Computed values

monoclinic HfO₂, nearest-neighbor Ti_{Hf}–Nᵢ pair, charge 0, spin 1/2, about C1 symmetry, nucleus: O with 3 Hf at 2.05 to 2.09 Å, 3.17 Å from the atom with the most spin | DD-PBE0 on HSE06 geometries (remark: this charge is never the stable one) | isotropic hyperfine parameter a for ¹⁷O -8.17 MHz | uniaxial hyperfine constant b of the oxygen-17 nucleus (A∥ = a + 2b) -4.67 MHz | ¹⁷O nuclear quadrupole coupling e²Qq/h -1.21 MHz | spin-up minus spin-down electron count in the atom's Voronoi cell 0.025 electrons
monoclinic ZrO₂, nearest-neighbor C_{O}–Si_{Zr} pair, charge -1, spin 1/2, on the O site with 4 Zr at a mean 2.21 Å, about C1 symmetry, nucleus: O with 3 Zr at 2.04 to 2.17 Å, 3.12 Å from the atom with the most spin | PBEsol on HSE06 geometries (remark: this charge is never the stable one) | isotropic hyperfine parameter a for ¹⁷O -5.29 MHz | uniaxial hyperfine constant b of the oxygen-17 nucleus (A∥ = a + 2b) -3.23 MHz | ¹⁷O nuclear quadrupole coupling e²Qq/h -0.70 MHz | spin-up minus spin-down electron count in the atom's Voronoi cell 0.026 electrons
alpha-Al2O3 in R-3c, La on Al's site next to a vacancy of O, charge -1, spin 1/2, about C1 symmetry, nucleus: O with 4 Al at 1.86 to 2.06 Å, 2.9 Å from the atom with the most spin | HSE06 | isotropic hyperfine parameter a for ¹⁷O -24.8 MHz | uniaxial hyperfine constant b of the oxygen-17 nucleus (A∥ = a + 2b) -2.93 MHz | ¹⁷O nuclear quadrupole coupling e²Qq/h 2.74 MHz | EFG asymmetry parameter η 0.27 | spin-up minus spin-down electron count in the atom's Voronoi cell 0.024 electrons | N_s↑ − N_s↓ in the atom's PAW sphere 0.003 electrons
ordered Hf₀.₅Zr₀.₅O₂ in Pc, no. 7, nearest-neighbor Ga_{Hf}–Y_{Hf} pair, polar orthorhombic phase, Hf and Zr in alternate (001) planes, charge -1, spin 1/2, about C1 symmetry, nucleus: O with 1 Hf at 2.05 Å, 1 Ga at 2.10 Å, 1 Zr at 2.19 Å and 1 O at 2.33 Å, 2.33 Å from the atom with the most spin | r2SCAN on HSE06 geometries (remark: a lower, rearranged state exists; in a test radical the isotropic part was over 25% off the all-electron value) | isotropic hyperfine parameter a for ¹⁷O -63.3 MHz | uniaxial hyperfine constant b of the oxygen-17 nucleus (A∥ = a + 2b) -48.9 MHz
alpha-quartz SiO₂, Os_{Si}, charge -1, spin 3/2, about C2 symmetry, nucleus: O with 1 Si at 1.60 Å and 1 Os at 1.94 Å, 1.94 Å from the atom with the most spin, mean of 2 alike | DD-PBE0 on HSE06 geometries | isotropic hyperfine parameter a for ¹⁷O -1.18 MHz | uniaxial hyperfine constant b of the oxygen-17 nucleus (A∥ = a + 2b) 4.27 MHz | spin-up minus spin-down electron count in the atom's Voronoi cell 0.154 electrons